| formula | functional | remark | κAF at 300 K [W/m-K] | Dth at 300 K [mm²/s] |
|---|---|---|---|---|
| silicon oxynitride glass (SiO₀.₈₉₈N₀.₇₃₅) | r²SCAN+rVV10 | a learned potential made the glass; this method failed its lab check; its conductivities tend to be low | 1.07 | 0.572 |